Calculated properties

TaNS (No. 12)
functional: HSE06@PBE
calculated band-gap energy: 2.10 eV